1. ilmenite NiTiO₃ (No. 148), Mo_Ti, 12.5% Mo substitution: PBEsol (remark: not the ground state) calculated maximum gap around the Fermi energy 0.351 eV, calculated electronic gap between occupied and empty levels 0.000 eV
2. tetragonal PtAgCu₂ (No. 123), Ni_Ag, 1/8 substitution: HSE06 density of states N(E) averaged over approximately EF ± 0.4 eV 0.270 states/eV per atom
3. cubic HfRh₃B (No. 221), Sc_Hf, 1/7 substitution: PBEsol substitution energy -0.17 eV
4. orthorhombic Cd₃Hg₂Te₅ (No. 44), (100)-oriented surface, t_film = 6.9 Å: r2SCAN specific surface energy 0.24 J/m²
5. orthorhombic V₅Mn₆Ge (No. 65), (010)-oriented surface, t_film = 12.0 Å: BEEF-vdW (remark: doubtful: the result may owe much to the strain of another method's geometry) largest local magnetic moment (spin contribution) 2.999 Bohr magnetons
6. orthorhombic Si₂CGe (No. 42), (110)-oriented surface, t_film = 13.0 Å: LDA electron affinity (EA) 4.67 eV
7. trigonal Hf₂Zr₃N₄ (No. 164), (101̄0)-oriented surface, t_film = 11.1 Å: LDA density of states N(E) averaged over approximately EF ± 0.2 eV 0.567 states/eV per atom
8. orthorhombic AuAg₅In₂ (No. 55), Li_Ag (site 3 of 3), 1/20 substitution: HSE06 (remark: doubtful: it includes the strain energy of another functional's geometry) substitution energy -0.68 eV
9. trigonal Sr₃P₂ (No. 164), V_Sr× (12-fold site), cell size N_atoms = 30: WC (remark: doubtful: the moment doesn't fit the electron count, so bands are partly filled on this k-mesh) M_tot per cell 1.194 Bohr magnetons, largest local magnetic moment (spin contribution) 0.036 Bohr magnetons
10. trigonal SrMgCu₂Si₂ (No. 164): r2SCAN density of states N(E) averaged over approximately EF ± 0.4 eV 0.384 states/eV per atom
11. Mg2GeO4 (Pbam), (010) surface, 9.0 Å film: PBEsol electron affinity (EA) 3.30 eV
12. hexagonal Y₂LuScO₆ (No. 187): MACE-MPA-0 (machine-learned potential) Hill-averaged shear modulus GH 64.96 GPa, Young's modulus (Voigt–Reuss–Hill average) 169.8 GPa, elastic stiffness constant C11 242.2 GPa, elastic stiffness constant C12 127.1 GPa, elastic stiffness constant C13 95.73 GPa, elastic stiffness constant C33 210.6 GPa
13. Sr₃Rh₄Zn₂, (001)-oriented film, approximately 8 Å thick, indexed in the unit cell of the ordered structure: MS0 density of states N(E) averaged over approximately EF ± 0.2 eV 0.956 states/eV per atom
14. hexagonal Y₃CuGa₂Al₃ (No. 189): MACE-MPA-0 (machine-learned potential) minimum optical phonon frequency ω_min at the Γ point (imaginary modes negative) 95.73 1/cm
15. rhombohedral LaSc₃O₆ (No. 146), Sr_La, 1/4 substitution: MS0 M_tot per cell 0.999 Bohr magnetons, largest local magnetic moment (spin contribution) 0.094 Bohr magnetons
16. Pd2Te3 (R-3m), (11-20) surface, 6.0 Å film: PBEsol density of states N(E) averaged over approximately EF ± 0.2 eV 0.586 states/eV per atom
17. K2NiF4-type Ba₂ZrO₄, (100)-oriented surface, t_film = 6.3 Å: r2SCAN ionization potential (IP) 3.73 eV
18. orthorhombic TaNb₇P₈ (No. 38), Ta_Nb× (site 2 of 5), 32-site supercell, all Δμ = 0 relative to the elemental phases: HSE06 (remark: doubtful: it includes the strain energy of another functional's geometry) defect formation energy 0.17 eV
19. tetragonal La₂Au₃GaAl₄ (No. 115): MS-PBEl density of states N(E) averaged over approximately EF ± 0.4 eV 0.439 states/eV per atom
20. orthorhombic CdZn₄S₃Te₂ (No. 44): EV93 CBM effective mass 0.18 mₑ
21. rhombohedral CdAl₂SnO₆ (No. 146), Cd_Al× (site 1 of 2), cell size N_atoms = 40: PBEsol calculated maximum gap around the Fermi energy 1.880 eV, calculated electronic gap between occupied and empty levels 0.000 eV
22. trigonal Cd₇ZnSe₅Te₃ (No. 156), Br_Se (site 3 of 5), 1/15 substitution: optPBE-vdW calculated electronic gap between occupied and empty levels 0.000 eV
23. rhombohedral In₃GaSe₄ (No. 160), Bi_Se (site 3 of 4), 1/16 substitution: r²SCAN+D3(BJ) substitution energy 1.93 eV
24. rhombohedral La₃ZnN (No. 167): HSE06 (remark: doubtful: it includes the strain energy of another functional's geometry) formation energy -0.75 eV per atom